Computed values

HISS run on defect complex of Fe_Ga and H near the interface of amorphous SiO2 on amorphous InGaZnO4, 2.6 Å into the amorphous InGaZnO4 from interface 1 (remark: one site in one model; the glass itself may hold the carrier; not checked against measurements) finished: (+1/0) charge transition level above the VBM of amorphous InGaZnO4 = 3.36 eV